| Formula | Symmetry | System | Method | Remark | Result |
|---|---|---|---|---|---|
| RhPt3In | - | thin film exposing the (001) face, about 8 Å thick ({110} on the underlying tetragonal axes) | optPBE-vdW | - | vacuum work function 5.24 eV |
| Hf2Nb2S7Te | Cm | - | r2SCAN+D3(BJ)-ATM+SOC | - | electronic density of states near the Fermi level (within about 0.4 eV) 0.451 states/eV per atom |
| AgCuSnTe3 | P21/m | neutral copper-on-tellurium antisite (Cu_Te) (next to 3 Ag, 2 Sn and 1 Te), 24-atom cell | HISS | doubtful: the cells may differ in a second way, such as a distortion that only some of them made, so their differences needn't come from the stated change | electronic density of states near the Fermi level (within about 0.4 eV) 0.332 states/eV per atom |
| Rb3LuSc2Po6 | C2/m | - | GGA-PBEsol | doubtful: it relaxed to a cell whose proportions differ from the given one's by over 8% | orientationally averaged effective hole mass (harmonic average) 0.188 m0; Voigt–Reuss–Hill shear modulus 16.27 GPa; aggregate Young's modulus Y (VRH) 40.90 GPa; maximum phonon frequency at Γ (simulation cell) 199.5 cm-1; mixing energy relative to RbScPo2 and RbLuPo2 in the R-3m structure 1.576 meV per atom; ν_H 0.257 |
| ScMn4Al8 | I4/mmm | neutral manganese vacancy (V_Mn), 26-atom cell | r²SCAN | - | electronic density of states near the Fermi level (within about 0.4 eV) 0.622 states/eV per atom |
| NaZr2TiF11 | C2/m | neutral oxygen interstitial (O_i), 30-atom cell | HSEsol | - | calculated largest spacing between adjacent energy levels near the Fermi level 2.559 eV; calculated occupied-unoccupied gap 2.336 eV; net spin magnetic moment per cell 2 Bohr magnetons; maximum spin magnetic moment on a single atom 0.912 Bohr magnetons |
| Rh2Pt7 | P-31m | nickel at the platinum position (Ni_Pt) (next to 6 Pt and 6 Rh), 1 in 21 | GGA-PBEsol | - | spin polarization around the Fermi energy -2.74 %; maximum spin magnetic moment on a single atom 0.682 Bohr magnetons |
| strontium hydride iodide | P4/nmm | 2D sheet, 2 layers | MVS | - | calculated smallest direct gap 4.532 eV |
| chalcopyrite copper gallium telluride | I-42d | indium at the copper position (In_Cu), 1 in 8 | GGA-PBEsol | doubtful | substitution energy 1.37 eV |
| Y5P4Sb | R-3m | Si substituting for P (site 1 of 2), 1 in 12 | r2SCAN+SOC | doubtful: it includes the strain energy of another functional's geometry | substitution energy 2.73 eV |
| delafossite YCuO2 | R-3m | gallium at the copper position (Ga_Cu), 1 in 13 | SG4 | - | substitution energy -0.16 eV |
| Sn2Si4CGe5 | R3 | - | GGA-PBEsol | - | volume 21.0 Å^3/atom |
| (100) PtAu3 surface | I4/mmm | 10.3 Å film | BEEF-vdW | doubtful: it includes the strain energy of another functional's geometry | surface energy per unit area 1.09 J/m2 |
| (0001) Ti4Al3 surface | P63/m | 11.2 Å film | SG4 | - | electronic density of states near the Fermi level (within about 0.2 eV) 1.028 states/eV per atom |
| HfTa2WC4 | R3m | - | SG4 | - | E_form -0.60 eV/atom |
| PuRuB4 | Cmmm | hafnium at the plutonium position (Hf_Pu), 1 in 4 | GGA-PBEsol | not the ground state | electronic density of states near the Fermi level (within about 0.4 eV) 0.708 states/eV per atom; spin polarization around the Fermi energy 61.42 %; net spin magnetic moment per cell 13.34 Bohr magnetons; maximum spin magnetic moment on a single atom 4.062 Bohr magnetons |
| YCuBi2 | P4/nmm | (100) surface, 4.5 Å film | GGA-PBEsol | doubtful | electronic density of states near the Fermi level (within about 0.2 eV) 0.228 states/eV per atom |
| Zr5CuSb3 | P63/mcm | hafnium at the zirconium position (Hf_Zr) (8-fold site), 1 in 20 | r²SCAN | - | substitution energy 0.43 eV |
| NbMoN | P4/nmm | - | PET-OMat-S (machine-learned potential) | - | volume 12.7 Å^3/atom |
| (311) L12 Pt3Sn surface | - | 4.8 Å film | vdW-DF2 | - | vacuum work function 5.22 eV |
| BaIr4Si4 | I4/m | antimony at the silicon position (Sb_Si), 1 in 12 | r²SCAN | - | electronic density of states near the Fermi level (within about 0.4 eV) 0.278 states/eV per atom |
| TiVO4 | I41md | - | PBEsol+DMFT | - | max. long-lived d moment (PM state) 0.775 Bohr magnetons; largest unscreened (instantaneous) d-shell local moment 1.573 Bohr magnetons; effective mass enhancement 2.293 |
| (100) Ca3Ag2Zn surface | Cmmm | 7.7 Å film | HSE | doubtful: it includes the strain energy of another functional's geometry | surface energy per unit area 0.62 J/m2 |
| ZnGa2SnN4 | Pmm2 | V substituting for Sn, 1 in 4 | r²SCAN | - | substitution energy -2.04 eV |
| (010) InGa2PSb2 surface | Cm | 4.2 Å film | GGA-PBEsol | - | calculated band gap 1.17 eV |
| (100) Zn4O3S surface | I-42m | 9.6 Å film | HSE | - | electron affinity 3.95 eV |
| WMoC | P-3m1 | neutral tungsten vacancy (V_W), 24-atom cell | vdW-DF2 | - | electronic density of states near the Fermi level (within about 0.4 eV) 0.566 states/eV per atom |
| YbMgSn | P31m | neutral ytterbium-on-magnesium antisite (Yb_Mg), 27-atom cell, from the pure elements | MS-PBEl | doubtful: it includes the strain energy of another functional's geometry | defect formation energy 0.13 eV |
| (11-20) KHBr2 surface | P63/mmc | 12.8 Å film | r2SCAN+rVV10 | - | surface energy per unit area 0.16 J/m2 |
| Li3MoO3F3 | R3 | - | GGA-PBEsol | - | E_form -2.56 eV/atom |
| CaBi2O4 | R-3m | - | rev-vdW-DF2 | - | E_form -1.84 eV/atom |
| tantalum arsenide | I41md | antimony at the tantalum position (Sb_Ta), 1 in 18 | PET-OMat-S (machine-learned potential) | - | substitution energy 3.60 eV |